formula; symmetry; system; functional; remark; bulk modulus [GPa]
manganese hexafluorozirconate; R-3; -; CHGNet 0.3.0 (machine-learned potential); -; 7
MgZn4Se4Te; R3m; -; MACE-MPA-0+D3(BJ) (machine-learned potential); -; 55
La3ScPt4; P4/mmm; constrained to the Ca3ScPt4 lattice; DFT (PBEsol); -; 164
Ta2Mo5; I4/mmm; -; r2SCAN meta-GGA; -; 254
Mg3Cd2ZnS6; P-4m2; -; BEEF-vdW; -; 55
VFeCoRh; Pmmm; -; r2SCAN meta-GGA; doubtful; 190
OsIn3; P42/mnm; -; DFT (PBEsol); -; 106
InGeSb; R3m; -; HSE06 hybrid DFT; -; 29
Fr3HCl2; P-3m1; -; r2SCAN meta-GGA; -; 11
La3Cu2; I4/mmm; -; DFT (PBEsol); -; 41
Ag4Cd5Al; P4/mmm; -; MACE-MPA-0 (machine-learned potential); -; 60
Mn3Pd2Ni; Imma; -; PET-OMat-S (machine-learned potential); -; 118
Nb2SiC; P63/mmc; -; PET-OMAD-S (machine-learned potential); -; 198
CaMgAg4Si2S8; Amm2; -; PET-OMat-S (machine-learned potential); -; 54
Hf4NbS8Te2; P3m1; -; rVV10; -; 38
La5YSe4; I4/m; -; PET-OMat-S (machine-learned potential); -; 51
In5Ga2N7; R3m; -; GFN1-xTB (tight binding); -; 82
Ag2Al2S3Te; C2; -; DFT (PBEsol); -; 64
YPtAu4; F-43m; -; SevenNet-l3i5 (machine-learned potential); -; 137
RhTeBr; P3m1; -; BEEF-vdW; -; 19
CsAlS2; C2/c; -; SevenNet-l3i5 (machine-learned potential); -; 12
WCr4Mo2; R-3m; -; MACE-MPA-0 (machine-learned potential); -; 286
CrFeB4; P6/mmm; -; PET-OMat-S (machine-learned potential); -; 249
ScV2O6; C2/m; -; SevenNet-0 (machine-learned potential); -; 82